When the reaction MoO2Cl2 → MoO2Cl* + Cl* at a full inhibitor layer of iodoethane (bound by EtI → C2H5* + I*; 2.6 per nm²) on bare Mo(110) surface (cell footprint 1.54 nm², gas pressure set to 10 Pa) is calculated with transition-state theory on optB88-vdW//r²SCAN+rVV10 (remark: not checked against measurements; a higher saddle may lie on the way; from a constrained structure, not a true saddle; the inhibitors move aside, over an unknown barrier; with estimated vibrations), the lg(r_net / s⁻¹) per site, competing pathways excluded, T = 250 °C is 4.2, the lg(r_net / s⁻¹) per site, competing pathways excluded, T = 400 °C is 3.7 and the lg(r_net / s⁻¹) per site, competing pathways excluded, T = 550 °C is 3.1.
When HfCl4 adsorbed on a full inhibitor layer of benzotriazole (bound by benzotriazole + OH* → C6H4N3* + H2O; 4.2 per nm²), less one molecule per cell, on amorphous HfO2 with 6.7 OH per nm² (1.19 nm² cell) is calculated with r²SCAN+rVV10 (remark: not checked against measurements; it binds more strongly between the inhibitors; one patch of a glass that a learned potential made), the ΔE_ads for the molecularly adsorbed state (negative = stable) is -1.13 eV.
We ran transition-state theory on r²SCAN+rVV10 on H2O adsorbed on a full inhibitor layer of butanoic acid (bound by nPrCOOH → C4H7O2* + ½ H2; 6.3 per nm²) on bare Ru(0001) surface (supercell area of 1.57 nm²) (remark: this method missed its lab check on layers' densities and losses; includes a rearrangement of the surface) and found that its Arrhenius E_a for molecular desorption at 250 °C is 0.84 eV, its log10 of the pre-exponential factor for molecular desorption in s⁻¹ at 250 °C is 17.3, its log10 of the rate constant for non-dissociative desorption in s⁻¹ at 150 °C is 7.3, its log10 of the rate constant for non-dissociative desorption in s⁻¹ at 250 °C is 9.2, its log10 of the rate constant for non-dissociative desorption in s⁻¹ at 350 °C is 10.5 and its log10 of the rate constant for non-dissociative desorption in s⁻¹ at 450 °C is 11.4.
When the reaction [C6H5N]H* + Ta(NtBu)(NMe2)3 → [C6H5N]Ta(NtBu)(NMe2)2* + HNMe2 (Ta(NtBu)(NMe2)3 = (tert-butylimido)tris(dimethylamido)tantalum) at a full inhibitor layer of aniline (bound by aniline → C6H6N* + ½ H2; 2.7 per nm²), less one molecule per cell, on bare W(110) surface (supercell area of 1.48 nm²) is calculated with rev-vdW-DF2//r²SCAN+rVV10 (remark: not checked against measurements), the energy of the adsorbed products relative to the separated reactants is -0.98 eV and the energy of the separated products relative to the separated reactants is -0.74 eV.
We ran HSE06-D3(BJ)//r²SCAN+rVV10 on bis(ethylcyclopentadienyl)ruthenium adsorbed on a full inhibitor layer of (dimethylamino)dimethyl(3,3,3-trifluoropropyl)silane (bound by SiMe2(C2H4CF3)(NMe2) + H* → SiC5H10F3* + C2H7N; 2.1 per nm²), less one molecule per cell, on amorphous SiO2 with 4.1 OH per nm² (1.45 nm² cell) (remark: not checked against measurements; one patch of a glass that a learned potential made; the slab has a lower form) and found that its ΔE_ads for the molecularly adsorbed state (negative = stable) is -1.20 eV.
We ran rev-vdW-DF2//r²SCAN+rVV10 on (ethylcyclopentadienyl)(pyrrolyl)ruthenium adsorbed on a full inhibitor layer of acetylacetone (enol) (bound by Hacac → C5H7O2* + ½ H2; 3.4 per nm²) on clean (100) surface of TiN (supercell area of 1.78 nm²) (remark: not checked against measurements; its electronic state is in doubt) and found that its ΔE_ads for the molecularly adsorbed state (negative = stable) is -0.50 eV.
When the reaction O-H* + Ru(PhEt)(Et-chd) → O-Ru(PhEt)(Et-chd·H)* (Ru(PhEt)(Et-chd) = (1-ethyl-1,4-cyclohexadiene)(ethylbenzene)ruthenium) on amorphous Ta2O5 with 4.7 OH per nm² (1.27 nm² cell, gas at 10 Pa) is calculated with transition-state theory on HSE06-D3(BJ)//r²SCAN+rVV10 (remark: r2SCAN+rVV10 missed its lab check on sticking probabilities; a lower path may exist; a structure isn't fully relaxed; one patch of a glass that a learned potential made; the path runs on past a lower product; the product can fall back, so it assumes a further step that takes 1 s; the slab has a lower form), the lg(r_net / s⁻¹) per site, competing pathways excluded, T = 150 °C is -9.5, the lg(r_net / s⁻¹) per site, competing pathways excluded, T = 250 °C is -8.1, the lg(r_net / s⁻¹) per site, competing pathways excluded, T = 350 °C is -8.8 and the lg(r_net / s⁻¹) per site, competing pathways excluded, T = 450 °C is -9.8.
When the reaction RuCp2 → Ru(C5H5)* + C5H5* (opening one of the surface's Si-Si bonds; RuCp2 = bis(cyclopentadienyl)ruthenium) on Cl-passivated Si(100)-2×1 with each dimer atom bonded to one Cl (supercell area of 1.18 nm²) is calculated with HSE06-D3(BJ)//r²SCAN+rVV10 (remark: not checked against measurements), the energy of the adsorbed products relative to the separated reactants is 2.90 eV.
We ran optB88-vdW//r²SCAN+rVV10 on an inhibitor layer of CF3C2H4SH (bound by CF3C2H4SH → C3H4SF3* + ½ H2) on bare Cu(111) surface (supercell area of 1.48 nm²) (remark: r2SCAN+rVV10 missed its lab check on layers' densities and losses) and found that its mean reaction energy of the molecules added between 0 and 0.7 per nm² is -1.13 eV.
We ran ωB97M-V//r²SCAN+rVV10 on H2 adsorbed on amorphous Al2O3 with 7.2 OH per nm², carrying the product of O-H* + Ru(EtCp)(NC4H4) → O-Ru(EtCp)* + pyrrole (1.11 nm² cell) (remark: not checked against measurements; one patch of a glass that a learned potential made; the precursor's own reaction is doubtful; the reference surface relaxed to a lower form; the slab has a lower form) and found that its ΔE_ads for the molecularly adsorbed state (negative = stable) is -0.30 eV.
We ran HSE06-D3(BJ)//r²SCAN+rVV10 on the reaction Ru(EtCp)(dmpd) → RuC14H20* (in which its Ru-C bond parts; Ru(EtCp)(dmpd) = (2,4-dimethylpentadienyl)(ethylcyclopentadienyl)ruthenium) on amorphous MoO3 with 4.1 OH per nm² (a model of molybdenum's native oxide) (1.46 nm² cell) (remark: r2SCAN+rVV10 missed its lab check on barriers; a spin crossing wasn't calculated; an approximate top, which may be no true saddle; an electron probably moves on adsorption; its electronic state is in doubt; one patch of a glass that a learned potential made; the adsorbed molecule is an ion; the path was followed in a higher electronic state) and found that its activation barrier from the adsorbed state is 1.23 eV.
When the reaction Ru(tmm)(CO)3 → C7H5O3Ru* + H* (by C-H scission, and then H2O leaves to the gas; Ru(tmm)(CO)3 = tricarbonyl(trimethylenemethane)ruthenium) at a full inhibitor layer of butylphosphonic acid (bound by BuPO3H2 → PC4H10O3* + H*; 2.8 per nm²) on wurtzite CoO(0001) with 5.7 bridging OH per nm² (a model of cobalt's native oxide) (1.40 nm² cell, gas at 10 Pa) is calculated with transition-state theory on HSE06-D3(BJ)//r²SCAN+rVV10 (remark: not checked against measurements; from a constrained structure, not a true saddle; the highest top is that of the by-product's leaving; with estimated vibrations), the log10 of the first-order rate constant for reaction of the adsorbed species, in s⁻¹, at 250 °C is -20.9.